Calculated properties

r²SCAN-L predicts that TaPd$_{2}$ [Cmcm] (-0.8% biaxial strain in the (001) plane) has a density of states within about 0.2 eV of the Fermi level of 0.510 states/eV per atom.

HISS+SOC gives HfMoS$_{2}$Te$_{2}$ [P3m1] a density of states within about 0.2 eV of the Fermi level of 0.169 states/eV per atom.

PBEsol gives TiTa$_{2}$Nb$_{3}$ [P4/mmm] (on the lattice of TiTa2Mo3) a density of states within about 0.2 eV of the Fermi level of 1.481 states/eV per atom.

HSE06 gives Zr$_{6}$WPt [I4/mmm] (-0.8% uniaxial strain along [110]) a density of states within about 0.2 eV of the Fermi level of 0.795 states/eV per atom, an energy relative to the unstrained cell of 0.633 meV/atom and a uniaxial stress, positive in tension of -1.360 GPa.

PBEsol predicts that MoN [P6$_{3}$/mmc] (+1.2% biaxial strain in the (11-20) plane) has a density of states within about 0.2 eV of the Fermi level of 0.387 states/eV per atom, an energy relative to the unstrained cell of 7.064 meV/atom and a mean in-plane stress, positive in tension of 9.411 GPa.

HSE06 predicts that CoAuBi$_{3}$ [P2$_{1}$/m] has a density of states within about 0.2 eV of the Fermi level of 0.341 states/eV per atom.

r²SCAN predicts that B2 MnZn has a density of states within about 0.2 eV of the Fermi level of 0.478 states/eV per atom, a mean Fermi velocity of 6.484 10⁵ m/s, a spin polarisation near the Fermi level of -41.21 % and a largest spin moment on one atom of 3.953 μB. Experimentally, Mn0.50Zn0.50 (alloy, β1, CsCl type, Pm-3m) has an ordered moment of 3.4 μB (for Mn, canted, total Mn moment, neutron diffraction).

r²SCAN gives Ti$_{2}$MoNi [P4/mmm] a density of states within about 0.2 eV of the Fermi level of 0.871 states/eV per atom and a mean Fermi velocity of 3.185 10⁵ m/s.

BLYP+U gives Sr2RuHgO6 [C2/m] a density of states within about 0.2 eV of the Fermi level of 0.456 states/eV per atom, a spin polarisation near the Fermi level of 97.39 % and a largest spin moment on one atom of 1.264 μB.

LDA gives MgY$_{2}$Sc [P4/mmm] a density of states within about 0.2 eV of the Fermi level of 1.665 states/eV per atom and a mean Fermi velocity of 1.700 10⁵ m/s.

LDA gives VHfS$_{3}$Se [P3m1] a density of states within about 0.2 eV of the Fermi level of 0.376 states/eV per atom, a spin polarisation near the Fermi level of 18.13 % and a largest spin moment on one atom of 0.793 μB.

LDA predicts that Cd2Au3Si [R-3m] (on the lattice of Cd2Ni3Si) has a density of states within about 0.2 eV of the Fermi level of 0.177 states/eV per atom.